Simulation summary

With r2SCAN+SOC, we obtain for ordered Ge₀.₅Si₂.₅N₄ (#216) a computed band gap Eg of 4.07 eV.